Formula & Symmetry & Method & Result \\
\hline
Li4VO4F & Cc & r2SCAN meta-GGA & hole effective mass along c 6.3 m0; b-axis hole effective mass 11 m0; effective mass of holes in the a direction 17 m0 \\
vanadyl selenite & P2$_{1}$/c, monoclinic & r2SCAN+U & hole effective mass m$_{h}$* at 3° from [001] 4.1 m0; b-axis hole effective mass 7.3 m0; effective mass of holes at 3° to the bc-plane normal 20 m0 \\
Y$_{6}$NiBr$_{10}$ & P-1, triclinic & r2SCAN+rVV10 & m$_{h}$* (10° from b) 0.82 m0; effective mass of holes at 23° to the bc-plane normal 2.1 m0; m$_{h}$* (8° from c*) 6.6 m0 \\
CuSbOSe & Pmc2$_{1}$, orthorhombic & r2SCAN meta-GGA & hole effective mass along c 1.2 m0; effective mass of holes in the a direction 1.6 m0; b-axis hole effective mass 2.1 m0 \\